Computed values

| crystal | case | functional | remark | reactive adsorption energy from the gas (negative if exothermic) [eV] |
|---|---|---|---|---|
| Ga(NMe2)3 adsorbed on α-cristobalite SiO2(101) with 4.9 single silanols per nm² | coverage 0.61 per nm², reacted: GaC6H19N3 (with H from the surface, on O) | ωB97M-V//r2SCAN+rVV10 | the same calculation in r2SCAN+rVV10 missed its lab check; counts from the monomer, though the vapour can be largely dimers; other products may be lower | -2.55 |